Calculations on the indium aluminum antimonide InAlSb2 (P3m1, No. 156) with r²SCAN yield a conduction-band effective mass of 0.09 m0.